Simulation summary

[HSE06 hybrid DFT] Cd₂ZnCl₆, 2D form, in-plane εxx = εyy = +2.4%: calculated E_gap = 5.73 eV
[DFT (PBEsol)] InBiNb₂S₄Se₄, 2D form: calculated E_gap = 0.40 eV
[PBE0] SrAl₂TiO₆ [R32, no. 155], at a pressure of 1.5 GPa: calculated E_gap = 3.83 eV
[HSE06 hybrid DFT] Zn₂SSe [R3m, no. 160], at a pressure of 3 GPa: calculated E_gap = 2.64 eV
[MS2] TeMoO6 [P4/mmm], at 1.5 GPa: calculated E_gap = 0.00 eV
[HSE06@PBE] cubic perovskite BaZrO₃, +0.8% equibiaxial strain in (110): calculated E_gap = 4.89 eV; vs experiment: unstrained BaZrO3 (cubic perovskite, Pm-3m): band gap = 5.3 eV
[r²SCAN+D3(BJ)] δ-HAlO₂ [Pmn2₁, no. 31]: calculated E_gap = 6.86 eV
[vdW-DF-cx] AgCuCl₂ [P4̄m2, no. 115] (remark: doubtful: it relaxed to a cell whose proportions differ from the given one's by over 8%): calculated E_gap = 0.62 eV